{"compound": "Cs3MgF5 (cesium magnesium fluoride)", "space_group": "P4/mmm", "method": "r2SCAN", "density [g/cm³]": 4.69, "energy above competing phases [meV/atom]": 9, "cohesive energy [eV/atom]": 4.13}
{"compound": "Y(CO3)2", "space_group": "C2/c", "method": "r2SCAN", "density [g/cm³]": 3.52, "energy above competing phases [meV/atom]": 126, "cohesive energy [eV/atom]": 6.04, "states at Fermi level [per eV per atom]": 0.32}
{"compound": "Pb27CuSn8Te36 (lead copper tin telluride)", "space_group": "Pm", "method": "r2SCAN+rVV10", "density [g/cm³]": 7.70, "energy above competing phases [meV/atom]": 16, "cohesive energy [eV/atom]": 3.28, "states at Fermi level [per eV per atom]": 0.14}
{"compound": "SrZnSnSe4 (strontium zinc tin selenide)", "space_group": "Fdd2", "experimental value": "SrZnSnSe4 (orthorhombic): density = 5.009 g/cm³ (X-ray density)", "method": "r2SCAN+rVV10", "density [g/cm³]": 5.00, "energy above competing phases [meV/atom]": 13, "cohesive energy [eV/atom]": 3.65}
{"compound": "Y-Ir-Tl compound Y11Ir4Tl9", "space_group": "Cmmm", "method": "r2SCAN", "density [g/cm³]": 10.02, "energy above competing phases [meV/atom]": -12, "cohesive energy [eV/atom]": 4.49, "states at Fermi level [per eV per atom]": 0.51}
{"compound": "W7TeO24", "space_group": "P1", "method": "r2SCAN", "density [g/cm³]": 7.20, "energy above competing phases [meV/atom]": 15, "cohesive energy [eV/atom]": 6.07}
{"compound": "Bi3TeS6", "space_group": "P21/m", "method": "LDA", "density [g/cm³]": 6.54, "energy above competing phases [meV/atom]": 25, "states at Fermi level [per eV per atom]": 0.15}
{"compound": "Cu23VO24 (copper vanadium oxide)", "space_group": "P-1", "method": "r2SCAN+U", "density [g/cm³]": 6.05, "energy above competing phases [meV/atom]": 56}
{"compound": "Nb-W compound NbW8", "space_group": "R-3", "method": "r2SCAN", "density [g/cm³]": 17.92, "energy above competing phases [meV/atom]": 2, "cohesive energy [eV/atom]": 7.83, "states at Fermi level [per eV per atom]": 0.36}
{"compound": "ScIr3B", "space_group": "Pm-3m", "method": "r2SCAN+rVV10", "density [g/cm³]": 15.17, "energy above competing phases [meV/atom]": 98, "cohesive energy [eV/atom]": 7.34, "states at Fermi level [per eV per atom]": 0.41}
{"compound": "Rh31Cu", "space_group": "Pm-3m", "system": "no spin", "method": "r2SCAN", "density [g/cm³]": 12.35, "cohesive energy [eV/atom]": 5.36, "states at Fermi level [per eV per atom]": 1.107}
{"compound": "NiGa15Bi8P8 (nickel gallium bismuth phosphide)", "space_group": "C2", "method": "r2SCAN+rVV10", "density [g/cm³]": 6.36, "energy above competing phases [meV/atom]": 128, "cohesive energy [eV/atom]": 3.26, "states at Fermi level [per eV per atom]": 0.19}
{"compound": "Sc-Ti-Ni-Sn compound ScTiNi2Sn2", "space_group": "R3m", "method": "r2SCAN", "density [g/cm³]": 6.82, "energy above competing phases [meV/atom]": 6, "cohesive energy [eV/atom]": 4.70, "states at Fermi level [per eV per atom]": 0.55}
{"compound": "AlGeSe3", "space_group": "P-31m", "method": "r2SCAN+rVV10", "density [g/cm³]": 4.76, "energy above competing phases [meV/atom]": 12, "cohesive energy [eV/atom]": 3.81}
{"compound": "Ca3IrO6 (calcium iridium oxide)", "space_group": "R-3", "method": "r2SCAN", "density [g/cm³]": 4.91, "energy above competing phases [meV/atom]": -48, "cohesive energy [eV/atom]": 5.41}
{"compound": "PdIn12V3O28 (palladium indium vanadium oxide)", "space_group": "P1", "method": "r2SCAN", "density [g/cm³]": 6.61, "energy above competing phases [meV/atom]": 94, "cohesive energy [eV/atom]": 4.70}